{"formula": "tetragonal intermetallic InGa", "sg": "No. 123", "case": "in the InSn lattice", "xc": "WC", "remark": "doubtful", "⟨vF⟩ [10⁵ m/s]": 12.01}